Computed values

Within r²SCAN, an extra antimony atom in phosphosilicate glass with a 1:8 P-to-Si ratio (charge +2, mean over cells' lowest sites) (remark: this method missed its lab check; the glass is a bond-switching model) is found to have a d$_{min}$(Sb–X), X = any neighbouring atom of 2.04 angstrom.